Calculated properties

PBEsol on HSE06 geometries run on Si3N4/GaN stack with interfaces on the polar GaN faces, N vacancy (charge -1; 1.5 Å into the amorphous Si3N4 from the interface at the Ga face (0001) of GaN; nearest its centre are H at 1.2 Å, Si at 1.5 Å and Si at 1.8 Å) in a stack (remark: atoms' shifts narrowly missed their lab check; one small model of the interface; a bond of the stack has broken) finished: change in initial-state Si 2p binding energy caused by the defect at one atom 3.4 Å from its centre = -0.29 eV, change in initial-state N 1s binding energy caused by the defect at one atom 3.6 Å from its centre = -0.59 eV, change in initial-state Ga 2p binding energy caused by the defect at one atom 3.7 Å from its centre = -0.45 eV